MgCd2C3N6 (C2/m), (010) surface, 5.2 Å film
functional: DFT (r2SCAN)
avg. NN distance rNN: 1.460 angstrom
height difference between the highest and lowest nuclei in the film: 3.298 angstrom
shortest nearest-neighbor distance: 1.223 angstrom

rh-In2O3(0001) surface, 9.7 Å thick film
functional: DFT-PBEsol
avg. NN distance rNN: 2.075 angstrom
height difference between the highest and lowest nuclei in the film: 7.353 angstrom
shortest nearest-neighbor distance: 1.985 angstrom

wurtzite CdSe (P63mc), (10-10) surface, 11.4 Å film
functional: DFT-PBE
avg. NN distance rNN: 2.623 angstrom
height difference between the highest and lowest nuclei in the film: 9.331 angstrom
shortest nearest-neighbor distance: 2.552 angstrom

SnGe2Se2Te (P3m1), (11-20) surface, 6.2 Å film
functional: DFT-PBE
avg. NN distance rNN: 2.609 angstrom
height difference between the highest and lowest nuclei in the film: 4.258 angstrom
shortest nearest-neighbor distance: 2.358 angstrom

ordered Mg0.5Zn0.5Se(10-10) surface (R-3m, rhombohedral), 6.6 Å thick film
functional: DFT (r2SCAN)
avg. NN distance rNN: 2.414 angstrom
height difference between the highest and lowest nuclei in the film: 8.430 angstrom
shortest nearest-neighbor distance: 2.242 angstrom

HfZrTiSe6 (P312, trigonal), ultrathin sheet, 2-layer slab
functional: PBE+D3(BJ)
avg. NN distance rNN: 2.597 angstrom
thickness between the outermost atoms: 9.183 angstrom
average spacing between neighboring layers: 6.018 angstrom

CdTaVO6(010) surface (Cm, monoclinic), 3.7 Å thick film
functional: DFT-PBEsol
avg. NN distance rNN: 1.824 angstrom
height difference between the highest and lowest nuclei in the film: 2.809 angstrom
shortest nearest-neighbor distance: 1.663 angstrom

Ni2CuZn (Fm-3m), (110) surface, 6.1 Å film
functional: DFT-PBE
avg. NN distance rNN: 2.445 angstrom
height difference between the highest and lowest nuclei in the film: 4.177 angstrom
shortest nearest-neighbor distance: 2.409 angstrom